When GaAl2Sb3 (I-4m2) (temperature: 300) is calculated with r2SCAN+rVV10, the largest principal value of the r2SCAN BTE lattice thermal conductivity tensor at 300 K is 41.13 W/mK, the mean κ_lat at 300 K with no phonon–isotope scattering (r2SCAN phonon BTE) is 38.69 W/mK, the four-phonon contribution to the total scattering rate of heat-carrying phonons at 300 K (BTE, r2SCAN) is 17.4 %, the phonon mean free path at 50% cumulative lattice thermal conductivity at 300 K (BTE, r2SCAN) is 909.2 nm, the aa component of the lattice thermal conductivity tensor at 300 K (BTE with r2SCAN force constants) is 41.13 W/mK and the lattice contribution to the thermal conductivity along b at 300 K (Boltzmann transport, r2SCAN meta-GGA) is 41.13 W/mK.
When CaGe2S2 (No. 164) is calculated with r2SCAN+rVV10, the mass per unit volume is 3.45 g/cc, the E_hull (compound itself excluded from the hull) is 33 meV/atom, the atomization energy per atom is 4.39 eV atom⁻¹ and the density of states at the Fermi level is 0.01 per eV per atom.
When ThRuAsO (No. 129) is calculated with r²SCAN, the E_form is -2.10 eV atom⁻¹.
When RbK2Bi3S6 (P-3m1) is calculated with r2SCAN+rVV10, the bulk modulus is 45 GPa.
We ran r²SCAN on Ga8ON7 (P3m1) and found that its magnetic moment is 0.00 μB per atom.
When Cu2HgSnSe2S2 (No. 5) is calculated with r²SCAN, the E_form is -0.36 eV atom⁻¹.